Q: What does PBE against the same structure give for bismuth(III) fluoride (Fm3̄m, no. 225) (compare: structure)?
A: The energy with respect to the lower-energy polymorph reported for the trial (PBE) is 269 meV per atom.

Task: estimate the PBE against the same structure result for ScOs2 (Fd-3m) (compare: structure).
Answer: energy with respect to the lower-energy polymorph reported for the trial (PBE) 70 meV per atom